Computed values

HSE06 predicts that Zr2FeSi2 (space group C2/m) (-0.5% uniaxial strain along [001]) has a volume of 15.8 Å³ per atom.
SevenNet-l3i5 (machine-learned potential) gives HfAuSi2 (space group P4/nmm, #129) a volume of 16.8 Å³ per atom.
MS2 predicts that BaSrHg2P2 (space group P-3m1, #164) has a volume of 26.8 Å³ per atom.
PBEsol gives CrFePt6 (space group P4/mmm, #123) a volume of 14.4 Å³ per atom.
PBEsol gives Co5Al7 (space group Amm2, #38) a volume of 12.5 Å³ per atom.
MACE-MPA-0 (machine-learned potential) predicts that Y12AlSn3 (space group P4/mmm, #123) has a volume of 28.6 Å³ per atom.
PBEsol predicts that CsNbS2 (space group P-6m2, #187) has a volume of 21.6 Å³ per atom.
rev-vdW-DF2 gives Hf4SnS6Se4 (space group P3m1, #156) (at 0.5 GPa) a volume of 23.0 Å³ per atom.